Co2FeAl(110)/bcc W(110) interface | r2SCAN+rVV10 | work per unit area to separate the interface into two free surfaces 5.36 J m-2 | minimum interfacial distance 2.51 Å | CPD -0.120 eV
Ta3Al2C(100)/Ti3Al(0001) interface | r2SCAN+rVV10 | work per unit area to separate the interface into two free surfaces 4.40 J m-2 | minimum interfacial distance 2.04 Å | CPD -0.110 eV
Sc2Si2O7(010)/TlInTe2(110) | r2SCAN+rVV10 with HSE06 band edges | valence band offset of Sc2Si2O7 with respect to TlInTe2 -2.98 eV | conduction band offset of Sc2Si2O7 with respect to TlInTe2 2.49 eV
MnNi3Ge2 [P63/mmc], (10-14) surface | r2SCAN | work function φ 4.6 eV
Zr3Tc deposited on a-HfO2 | r2SCAN (remark: a learned potential made the glass) | workfunction of the detached gate metal 3.45 eV | work of adhesion W_ad for rigid separation 3.52 J m-2
trigonal La9In3O2 [P-3m1] | r2SCAN | formation enthalpy -1.2 eV/atom
Ag(111)/CoSb3(110) interface, coincidence cell 2 | r2SCAN+rVV10 | minimum interfacial distance 2.50 Å
Mg(10-11)/TiB(101) interface, coincidence cell 4 | r2SCAN+rVV10 | work per unit area to separate the interface into two free surfaces 2.61 J m-2 | minimum interfacial distance 2.39 Å | CPD -0.187 eV
Fm-3m LaTe(100) on Fm-3m SnTe(110), fit 3 | r2SCAN+rVV10 (remark: this method failed a lab check: work of separation) | work per unit area to separate the interface into two free surfaces 1.01 J m-2
VSi deposited on a-Al2O3 | r2SCAN with HSE06 band edges (remark: a learned potential made the glass; doubtful) | hole barrier height 4.13 eV
1L-ZrNCl on a TaN(110) electrode | r2SCAN+rVV10 (remark: the sheet didn't stay whole) | work of adhesion W_adh for rigid separation 1.72 J m-2 | height of the monolayer above the substrate surface 2.34 Å | work function Φ of the contact 4.39 eV | shift of the vacuum level caused by the 2D overlayer 0.0320 eV
β-FeSi2 | r2SCAN | ρ_calc 5.08 g cm⁻³ | energy above the convex hull of competing phases -100 meV/atom | cohesive energy (E_coh) 4.95 eV/atom; vs expt.: density 4.94 g/cm³ (β, X-ray)
1L-ZrSe2 on a RhTe2 electrode | r2SCAN+rVV10 | work of adhesion W_adh for rigid separation 0.316 J m-2 | height of the monolayer above the substrate surface 3.24 Å | work function Φ of the contact 5.19 eV | shift of the vacuum level caused by the 2D overlayer 0.00625 eV
Cmce FeSi2(110) on I41/amd BaCu2O2(112) | r2SCAN+rVV10 | work per unit area to separate the interface into two free surfaces 2.38 J m-2 | minimum interfacial distance 1.64 Å | interface dipole Δ 0.893 eV
CaO(100)/Sr4P2O(001) interface | r2SCAN+rVV10 | work per unit area to separate the interface into two free surfaces 0.633 J m-2 | minimum interfacial distance 2.55 Å | interface dipole Δ -1.06 eV
CaO(100)/BaSiF6(11-20) interface | r2SCAN+rVV10 | work per unit area to separate the interface into two free surfaces 0.524 J m-2 | minimum interfacial distance 2.36 Å | interface dipole Δ -0.848 eV
WSeS/MoSeS vdW heterojunction | r2SCAN+rVV10 | interlayer binding energy per unit area 17.6 meV/Å² | vdW gap width 3.37 Å | interface dipole Δ -0.0349 eV
R-3m KLaO2(10-14) on Fm-3m SrO(100) | r2SCAN+rVV10 | work per unit area to separate the interface into two free surfaces 1.33 J m-2 | minimum interfacial distance 2.51 Å | interface dipole Δ -0.239 eV
I4/m Nb4N5(001) on P213 RuGe(100) | r2SCAN+rVV10 with HSE06 band edges (remark: this method failed a lab check: a barrier's change between two metals on one substrate) | electron barrier height 0.349 eV | hole barrier height 0.200 eV
PbS(100)/Rb2HgO2(001) | r2SCAN+rVV10 with HSE06 band edges | valence band offset of PbS with respect to Rb2HgO2 1.48 eV | conduction band offset of PbS with respect to Rb2HgO2 -1.47 eV
Hf3Zr deposited on a-ZrO2 | r2SCAN (remark: a learned potential made the glass) | workfunction of the detached gate metal 3.57 eV | work of adhesion W_ad for rigid separation 4.34 J m-2
GeSe(001)/c-BN(110) | r2SCAN+rVV10 with HSE06 band edges | valence band offset of GeSe with respect to BN 2.44 eV | conduction band offset of GeSe with respect to BN -2.02 eV
orthorhombic VB [Pnma] | r2SCAN+rVV10 | computed bandgap 0.0 eV; vs expt.: VB (Cmcm): band gap 0 eV (metallic, no gap)
PbI2(0001) [4H polytype]/MgF2(100) interface | r2SCAN+rVV10 | work per unit area to separate the interface into two free surfaces 0.137 J m-2 | minimum interfacial distance 3.23 Å | interface dipole Δ -0.0156 eV
CdPSe3/In2Se3-tet vdW heterojunction | r2SCAN+rVV10 | interlayer binding energy per unit area 12.0 meV/Å² | vdW gap width 3.53 Å | interface dipole Δ -0.0178 eV
BiW on amorphous ZrO2 | r2SCAN (remark: a learned potential made the glass; this method failed a lab check: effective work function on HfO₂) | effective metal work function 4.33 eV
Fm-3m Cu(100) on C2/m As2Te3(201), fit 2 | r2SCAN+rVV10 with HSE06 band edges (remark: this method failed a lab check: a barrier's change between two metals on one substrate) | electron barrier height 0.455 eV | hole barrier height 0.210 eV
Al(100)/MgTe2(100) interface | r2SCAN+rVV10 | minimum interfacial distance 2.57 Å | interface dipole Δ -0.812 eV
MoTe2/MoS2 vdW heterojunction | HSE06 with r2SCAN's spin-orbit shift | computed E_g(MoS2) 2.07 eV | computed E_g(MoTe2) 1.37 eV
1L-GaS on a HfN(100) electrode | r2SCAN+rVV10 (remark: the sheet didn't stay whole) | work of adhesion W_adh for rigid separation 1.91 J m-2 | height of the monolayer above the substrate surface 2.69 Å | work function Φ of the contact 2.25 eV | shift of the vacuum level caused by the 2D overlayer 1.83 eV
TiP2S6(100)/Si(100) | r2SCAN+rVV10 with HSE06 band edges | valence band offset of TiP2S6 with respect to Si -1.39 eV | conduction band offset of TiP2S6 with respect to Si -0.179 eV
NaMgAs(101)/Sm2O2Te(101) | r2SCAN+rVV10 with HSE06 band edges (remark: 4f levels left out) | valence band offset of NaMgAs with respect to Sm2O2Te 0.120 eV | conduction band offset of NaMgAs with respect to Sm2O2Te -0.150 eV